Calculated properties

PBEsol+DMFT at 600 K with a fixed double counting predicts that CaMn2Si2 [I4/mmm] (double counting: fixed, kelvin: 600) has a spectral weight on magnetic ions normalised to the total at the poorer edge of the DMFT energy gap, assigned 0 if there is no gap or a broad band sets it of 0.0 %.